Simulation summary

When substitutional S on the Ru site at the Σ7(321)[-111] symmetric tilt grain boundary in CsCl-type RuAl (1.0 solute atoms per nm²) is calculated with PBEsol (remark: not checked against measurements), the segregation energy at the most favorable site relative to the corresponding bulk RuAl site, negative if segregating is -1.45 eV.